We ran r2SCAN+rVV10 on the reaction O-GaEt2* + N2O → O-GaEt(OEt)* + N2 (oxidant's insertion; following O-H* + GaEt3 → O-GaEt2* + C2H6; the grafted Ga is bonded to one O and one OH of the surface) on SiO2(101) (α-cristobalite, 4.9 single silanols/nm²) (1.63 nm² cell) (remark: charges from the smooth valence density) and found that its Bader charge on the reacting Ga atom in the transition state is 1.50 e, its Bader charge on the reacting C atom in the transition state is -0.24 e, its Bader charge on the reacting N atom in the transition state is -0.01 e and its Bader charge on the reacting O atom in the transition state is -0.58 e.